Calculated properties

| Crystal | Case | Functional | ¹⁴N Fermi contact hyperfine constant [MHz] | Axial part b of the ¹⁴N hyperfine interaction (A∥ = a_iso + 2b) [MHz] | Quadrupolar coupling constant C_Q for nitrogen-14 [MHz] | η_Q | ∫(ρ↑ − ρ↓) dV over the atom's Voronoi cell [electrons] | PAW-sphere s spin population of the atom [electrons] |
|---|---|---|---|---|---|---|---|---|
| wurtzite AlN | scandium–lithium complex (Sc_Al–Li_Al), charge -1, spin 1/2, about Cs symmetry, nucleus: N with 2 Al at 1.85 Å, 1 Sc at 2.05 Å and 1 Li at 2.29 Å, with the most spin | HSE | 20.6 | 33.1 | 5.77 | 0.26 | 0.719 | 0.016 |